First-principles data

When the reaction Hf(NMe2)4 → HfC8H24N4(H)* (in which the surface's O-H bond parts, with what it took from the surface in brackets; Hf(NMe2)4 = tetrakis(dimethylamido)hafnium) at a full inhibitor layer of FC6H4NH2 (bound by FC6H4NH2 + OH* → C6H5NF* + H2O; 3.3 per nm²), less one molecule per cell, on amorphous HfO2 with 6.7 OH/nm² (supercell area of 1.19 nm²) is calculated with ωB97M-V//r2SCAN+rVV10 (remark: not checked against measurements; one patch of a glass that a learned potential made), the ΔE_r for forming the adsorbed products from the non-interacting reactants is -1.66 eV. When the reaction [C4H7O2]* + MoO2Cl2 → Cl* + [C4H7O2]MoO2Cl* at a full inhibitor layer of butanoic acid (bound by nPrCOOH → C4H7O2* + ½ H2; 5.6 per nm²) on bare TiN(100) surface (supercell area of 1.78 nm²) is calculated with rev-vdW-DF2//r2SCAN+rVV10 (remark: not checked against measurements; in the adsorbed product the ligand only bridges to the surface), the ΔE_r for forming the adsorbed products from the non-interacting reactants is 0.72 eV. We ran rev-vdW-DF2//r2SCAN+rVV10 on the reaction Ru(EtCp)2 → C14H17Ru* + H* (by C-H scission, on the surface's metal atoms; Ru(EtCp)2 = bis(ethylcyclopentadienyl)ruthenium) at a full inhibitor layer of butanethiol (bound by BuSH → C4H9S* + ½ H2; 5.7 per nm²), less one molecule per cell, on Ru(0001)-(2×2)-O (0.25 ML, hcp sites) (supercell area of 1.76 nm²) (remark: not checked against measurements; the reference layer relaxed to a lower form) and found that its ΔE_r for forming the adsorbed products from the non-interacting reactants is 1.32 eV. When the reaction O-[C4H12NSi]* + Mo(NMe2)4 → O-Mo(NMe2)3* + [C4H12NSi]NMe2 (Mo(NMe2)4 = tetrakis(dimethylamido)molybdenum) at a full inhibitor layer of bis(dimethylamino)dimethylsilane (bound by SiMe2(NMe2)2 + H* → SiC4H12N* + C2H7N; 2.1 per nm²), less one molecule per cell, on amorphous SiO2 with 4.1 OH/nm² (supercell area of 1.45 nm²) is calculated with rev-vdW-DF2//r2SCAN+rVV10 (remark: not checked against measurements; one patch of a glass that a learned potential made; the reference layer relaxed to a lower form; the slab has a lower form), the ΔE_r for forming the adsorbed products from the non-interacting reactants is 0.31 eV and the ΔE_rxn (separated reactants → separated products) is 0.86 eV.